DFT results

r2SCAN predicts that Hf₃C₂N [P-3m1] (+1.8% [0001]/[1-100] shear strain) has a mean distance to the nearest neighbour of 2.267 Å, a shortest distance from N to its first shell of neighbours of 2.295 Å and a longest distance from N to its first shell of neighbours of 2.341 Å.

r2SCAN predicts that FeMnLaGe₂ [I-4m2] (at the lattice parameters of LaMnFeSi₂) (remark: doubtful: a control may not isolate what it is meant to, or may not be quite as described) has a mean distance to the nearest neighbour of 2.591 Å and a mean distance from the Ge site to its 4 nearest neighbours of 2.440 Å.

r2SCAN predicts that IrRu7 [Fm-3m] (on the lattice of IrPt7) has a mean distance to the nearest neighbour of 2.778 Å and a mean distance from the Ru site to its 12 nearest neighbours of 2.778 Å.

r2SCAN predicts that AlFeCo₂ [Fm-3m] (ε_biax = -3% in the (001) plane, all other strains zero) has a mean distance to the nearest neighbour of 2.402 Å, a shortest distance from Al to its first shell of neighbours of 2.402 Å and a longest distance from Al to its first shell of neighbours of 2.402 Å.